Calculated properties

Crystal; Space group; Method; V/N [Å3/atom]
monoclinic SnGeSb4Te8; P2/m, #10; revPBE; 32.2